We ran PBEsol on HSE06 geometries on V_B–C_B in c-BN (charge 0, spin 1, about Cs symmetry, nucleus: B with 4 N at 1.52 to 1.59 Å, 1.52 Å from the atom with the most spin, mean of 2 alike) and found that its ¹¹B isotropic HFCC is -5.08 MHz, its axial part b of the boron-11 hyperfine tensor (where A∥ = a + 2b) is 1.27 MHz, its boron-11 quadrupole coupling constant (QCC) is -0.50 MHz and its Voronoi spin population of the atom is 0.003 electrons.